Simulation summary

Compound  Symmetry  Case  Functional  Remark  Result
tetragonal Sc3Zn intermetallic  #139  -  PET-OMat-S (machine-learned potential)  without LO-TO splitting  highest optical phonon frequency at Γ 246 cm⁻¹
antiperovskite Mn4N  #221  +1% uniaxial strain along [001]  PET-OMat-S (machine-learned potential)  -  strain-induced change in total energy 1.010 meV/atom; uniaxial stress (tension positive) 3.186 GPa
Ti3S3Se2Te  P3m1  -  rVV10  -  density of electronic states g(E) within roughly 0.2 eV on either side of the Fermi level 0.366 states/eV per atom; Voigt–Reuss–Hill shear modulus 22.24 GPa; modulus of elasticity (Hill average) 55.92 GPa; c11 108.7 GPa; c12 27.84 GPa; c13 15.18 GPa
tetragonal AgIr7 intermetallic  #123  -  r²SCAN  -  lattice parameter a 2.725 angstrom; cell parameter along the c axis 15.70 angstrom; theoretical density 20.70 g/cm^3; avg. NN distance rNN 2.690 angstrom; minimum distance from Ir to its nearest neighbors 2.659 angstrom; longest center-to-vertex distance in the Ir coordination polyhedron 2.897 angstrom
orthorhombic ScTiIr2 intermetallic  #65  on the lattice of ScHfIr2  optB88-vdW  -  density of electronic states g(E) within roughly 0.2 eV on either side of the Fermi level 0.781 states/eV per atom; mean magnitude of the group velocity on the Fermi surface 3.567 10⁵ m/s
monoclinic VAu4 intermetallic  #12  -  PBEsol  -  volume per atom 16 A^3/atom
orthorhombic V5Ag intermetallic  #65  -  PBEsol  -  density of electronic states g(E) within roughly 0.2 eV on either side of the Fermi level 0.946 states/eV per atom; Voigt–Reuss–Hill shear modulus 68.10 GPa; modulus of elasticity (Hill average) 181.9 GPa; orientationally averaged unscreened plasma frequency 3.966 eV; bulk resistivity × MFP, directional mean 10.10 10⁻¹⁶ Ω m²; Poisson's ratio (Hill) 0.336
Ru3Zn2Si  Cmmm  -  MS0  -  density of electronic states g(E) within roughly 0.2 eV on either side of the Fermi level 0.913 states/eV per atom
tetragonal NiPtAl2 intermetallic  #123  +1.6% uniaxial strain along [001], other dimensions held  SevenNet-l3i5 (machine-learned potential)  doubtful: it relaxed to a cell whose proportions differ from the given one's by over 8%  lowest optical phonon frequency at Γ (imaginary shown as negative) -33.42 cm⁻¹
W3VCN  Imm2  -  PBEsol  -  density of electronic states g(E) within roughly 0.2 eV on either side of the Fermi level 0.407 states/eV per atom
tetragonal ZnHfBi intermetallic  #129  -  r2SCAN+D3(BJ)  -  density of electronic states g(E) within roughly 0.4 eV on either side of the Fermi level 0.407 states/eV per atom
Sn3Si5  I-42m  -  r2SCAN+rVV10  -  heat of formation 0.1 eV per atom
tetragonal BaTe3 (barium telluride)  #113  -  PET-OMat-S (machine-learned potential)  doubtful  volume per atom 36 A^3/atom
rhombohedral LaNiCuGa intermetallic  #160  -  HSE12s+SOC  -  theoretical band-gap energy 0.0 eV
Cd3GeN  Pm-3m  on the lattice of Mg3GeN  r²SCAN  -  density of electronic states g(E) within roughly 0.2 eV on either side of the Fermi level 0.368 states/eV per atom
trigonal Hg3 S5 Se1 Zn3  #156  -  PBE0  -  theoretical smallest valence-to-conduction band gap at the same k-point 2.028 eV
orthorhombic Zr2PtPdSi2 (zirconium platinum palladium silicide)  #31  -  r²SCAN  -  volume per atom 16 A^3/atom
tetragonal HfRuIr6 intermetallic  #123  -  r²SCAN  -  density of electronic states g(E) within roughly 0.2 eV on either side of the Fermi level 0.772 states/eV per atom
trigonal Ga1 In2 Se2 Te1  #156  -  rVV10  -  lowest optical phonon frequency at Γ (imaginary shown as negative) 14.43 cm⁻¹
tetragonal Mg8Cu2AlZn intermetallic  #89  -  r²SCAN  -  density of electronic states g(E) within roughly 0.4 eV on either side of the Fermi level 0.341 states/eV per atom
monoclinic Mg3ZnHg2O6 (magnesium zinc mercury oxide)  #6  -  SevenNet-l3i5+D3(BJ) (machine-learned potential)  -  volume per atom 12 A^3/atom
orthorhombic ZrMoS4 (zirconium molybdenum sulfide)  #59  -  HSE06+D3(BJ)  without LO-TO splitting  highest optical phonon frequency at Γ 430 cm⁻¹
MgHg2ZnTe4  Pmm2  -  PBEsol  -  hole conductivity effective mass (directional harmonic mean) 0.085 m0; Voigt–Reuss–Hill shear modulus 14.98 GPa; modulus of elasticity (Hill average) 40.15 GPa; maximum zone-centre phonon frequency ω_max of the modelled cell 248.1 cm⁻¹; Poisson's ratio (Hill) 0.340; polycrystalline P-wave velocity 3.108 km/s
rhombohedral In2 Pb1 S2 Te2  #160  -  r2SCAN+rVV10  -  volume per atom 28 A^3/atom
YCuSnS3  P21/m  -  HSE06  -  theoretical band-gap energy 2.1 eV
tetragonal CsRbCd2Bi2 intermetallic  #99  -  r²SCAN  -  theoretical density 6.250 g/cm^3; avg. NN distance rNN 3.306 angstrom; lattice parameter a 5.052 angstrom; cell parameter along the c axis 8.964 angstrom; avg. NN distance at the Cd site (4 neighbors) 3.065 angstrom
orthorhombic Pb3SnS4 (lead tin sulfide)  #38  +1.6% biaxial strain in the (001) plane  r2SCAN+rVV10  -  lattice parameter a 8.540 angstrom; b-axis length 4.179 angstrom; cell parameter along the c axis 11.62 angstrom; theoretical density 6.955 g/cm^3; avg. NN distance rNN 2.646 angstrom; minimum distance from Pb to its nearest neighbors 2.661 angstrom
cubic ScZrRu2 intermetallic  #225  -  r²SCAN  -  volume per atom 17 A^3/atom
rhombohedral VPbO2 (vanadium lead oxide)  #166  +1% uniaxial strain along [11-20]  SevenNet-l3i5 (machine-learned potential)  -  volume per atom 16 A^3/atom
monoclinic ScWN3 (scandium tungsten nitride)  #6  -  PBEsol  -  CBM effective mass 0.23 m0
rhombohedral KRb2InCl6 (potassium rubidium indium chloride)  #148  -  r²SCAN  -  theoretical band-gap energy 4.4 eV
monoclinic Cu4 Ge1 Hg2 S8 Si1  #6  +1% uniaxial strain along [100]  HSE06  -  lowest optical phonon frequency at Γ (imaginary shown as negative) 36.92 cm⁻¹